Simulation summary

formula	system	theory	remark	result
amorphous Si3N4 with 4.3 NH2 and 4.3 NH per nm²	TiBr4 adsorbed, 1.16 nm² cell, gas at 10 Pa	transition-state theory on rev-vdW-DF2//r2SCAN+rVV10	not checked against measurements; includes a surface proton's move; one patch of a glass that a learned potential made; the slab has a lower form	common logarithm of the fraction of sites occupied by the intact molecule at equilibrium at 250 °C, disregarding reactions -0.3
clean (110) facet of Mo	reaction SiH3(NiPr2) → SiH2(NiPr2)* + H* (SiH3(NiPr2) = (diisopropylamino)silane) at a full inhibitor layer of butanethiol (bound by BuSH → C4H9S* + ½ H2; 5.9 per nm²), A = 1.54 nm² per cell	optB88-vdW//r2SCAN+rVV10	not checked against measurements; the inhibitors move aside, over an unknown barrier; the top may be a constrained point on the way into the layer	apparent barrier (transition state vs. separated reactants) 3.06 eV